First-principles data

With DFT (LDA), we obtain for ordered Hf0.75Zr0.25O2 (space group Amm2) (+2% uniaxial strain parallel to [001]) a computed band gap of 4.37 eV.